Calculated properties

Calculations on In at the Ga position (In_Ga) in Sc-Zn-Ga compound Sc2ZnGa in P4/mmm, No. 123 (substituted fraction x = 1/8) with DFT-PBEsol yield a DOS within ~0.4 eV of EF of 0.657 states/eV per atom. Calculations on Zn at the Ni position (Zn_Ni) in nickel aluminum germanide (NiAlGe) in F-43m, No. 216 (substituted fraction x = 1/8) with MS-B86bl yield a DOS within ~0.4 eV of EF of 0.278 states/eV per atom. With DFT-r2SCAN, we obtain for Rb at the Cs position (Rb_Cs) (site 2 of 2) in cesium iron fluoride (CsFeF4) in P4/nmm, No. 129 (substituted fraction x = 1/4) (remark: not the ground state) a lattice parameter along the a axis of 7.775 Å, a unit-cell edge length c of 6.405 Å, an average distance from the dopant site to its 12 nearest neighbors of 3.105 Å and a change in cell volume per atom of -2.109 %. Calculations on Se at the Mo position (Se_Mo) in molybdenum arsenide (MoAs2) in C2/m, No. 12 (substituted fraction x = 1/12) with DFT-HSE06 yield a substitution energy E_sub of 3.96 eV.